α-phase Al2O3(0001) surface after hydroxylation, with an areal density of bridging OH of 15.3 nm⁻², reaction O-H* + O-GaMe2* → (O)2GaMe* + CH4 (later ligand exchange; following O-H* + GaMe3 → O-GaMe2* + CH4; the grafted Ga is bonded to one O and one OH of the surface), 1.37 nm² cell by ωB97M-V//r2SCAN+rVV10 (remark: not checked against measurements) -> energy of reaction to the separated products, best of the sites examined -0.81 eV
clean hexagonal La2O3(0001), etch step *OH + *OH → *O + H2O(g) (H2O forming from OH and a neighbouring OH; once the site has reacted with 2 HBr), 1.20 nm² cell by HSE06-D3(BJ)//r2SCAN+rVV10 (remark: not checked against measurements; the initial surface may have a lower form) -> reaction energy ΔE with the products at infinite separation 1.58 eV
bare Al(111) facet, reaction F* + H* → HF (ligand's removal by adsorbed hydrogen; following HF → F* + H*), 1.10 nm² cell by r2SCAN+rVV10 (remark: not checked against measurements) -> reaction energy with products at infinite separation 1.27 eV, surface reaction energy excluding product desorption 1.11 eV, energy needed to release the adsorbed product into the gas phase 0.17 eV
elementary reaction Ir(acac)3(ads) + O(ads) → Ir(CH3C(O)CHC(CH2)O)(acac)2(ads) + OH(ads) on the Ir(100) surface, acac: acetylacetonate by r2SCAN+rVV10//rev-vdW-DF2 (remark: this method puts whole depositions too far uphill) -> reaction energy for separately adsorbed reactants and products -2.07 eV